First-principles data

r2SCAN-L run on ZnMoO3 in R3c finished: DOS near EF (about ±0.2 eV) = 0.555 states/eV per atom
r2SCAN run on CaAgAs in No. 187 finished: E_form = -0.84 eV/atom
vdW-DF-cx run on YSc3In2N6 in No. 38, under biaxial strain of -3.6% in the (001) plane, other dimensions fixed finished: electron effective mass = 0.34 m₀
PBEsol run on InAl3As3P in No. 38 finished: computed minimum vertical band gap = 1.059 eV
PBEsol run on K2NaUF6 in No. 225 finished: E_form = -2.87 eV/atom
SCAN+rVV10 run on β-cristobalite SiO2 in I-42d finished: computed bandgap energy = 6.46 eV; vs lab value: SiO2 (phase not stated): band gap = 9.0 eV (300 K)
PBEsol run on BaSrCa2Te8 in P422 finished: E_form = -1.11 eV/atom
r2SCAN run on In3GaAl2P6 in C222 finished: directional harmonic mean hole mass ⟨1/mh*⟩⁻¹ = 0.259 m₀
PBEsol run on SrPbMgH6 in P3m1, on the lattice of BaSrMgH6 finished: shear modulus (VRH average) = 20.03 GPa, polycrystalline Young's modulus (Hill) = 47.69 GPa, elastic modulus C11 = 60.08 GPa, elastic modulus C12 = 8.46 GPa, elastic modulus C13 = 11.10 GPa
LDA run on C2H8FN4O4P in Cc, at 1.5 GPa finished: computed bandgap energy = 4.97 eV
PBEsol run on LaNi2Ge in No. 63, +1.6% (001) biaxial strain finished: cell volume per atom = 17.6 Å³/atom
TM run on GeSe in No. 216 (remark: doubtful: it includes the strain energy of another functional's geometry) finished: relative energy vs. the Pmma polymorph = 362.4 meV atom⁻¹